| crystal | space group | case | functional | result | measured |
|---|---|---|---|---|---|
| FeIr3Ni2 | Cmmm | on the lattice of FeCo3Ni2 | DFT (LDA) | magnetic moment per atom 0.3 μB/atom | - |
| orthorhombic perovskite magnesium metagermanate | - | - | rigid-ion Morse (force field) | frequency of the lowest Γ-point optical mode (negative values denote imaginary frequencies) 129.8 1/cm | - |
| tellurium (Te) | #76 | - | r²SCAN+D3(BJ) | harmonic mean of the directional hole effective masses 0.379 m_e; isotropic shear modulus μ (Hill approximation) 13.40 GPa; VRH-averaged elastic modulus E 30.71 GPa; Poisson's ratio (Voigt–Reuss–Hill average) 0.146 | Te (P3121): hole mass 0.19 m_e (density-of-states), shear modulus 16.7 GPa (polycrystal, 298 K), Young's modulus 41 GPa; Te (hexagonal, P3121): Poisson's ratio 0.33 |
| BaCd2P2 (barium cadmium phosphide) | #164 | (11-20) plane strained biaxially by -1.5% | DFT-r2SCAN | volume per atom 25 Å^3/atom | - |
| Mg3TeSe2 | #71 | (010) plane strained biaxially by -2% | DFT-r2SCAN | harmonic mean of the directional hole effective masses 0.445 m_e; total energy per atom referenced to zero strain 7.697 meV/atom; average in-plane stress (tensile positive) -2.874 GPa | - |
| HfW4Si3C8 | #156 | - | BLYP | DOS near EF (about ±0.4 eV) 0.447 states/eV per atom | - |
| HfTi3O8 (hafnium titanium oxide) | #71 | - | DFT-PBEsol | enthalpy of formation -3.2 eV per atom | - |
| Sr-Ag-Au-Ga compound SrAg2AuGa4 | #139 | +1.2% uniaxial strain parallel to [001] | DFT-r2SCAN | DOS near EF (about ±0.4 eV) 0.377 states/eV per atom; σ (uniaxial, tension positive) 0.402 GPa | - |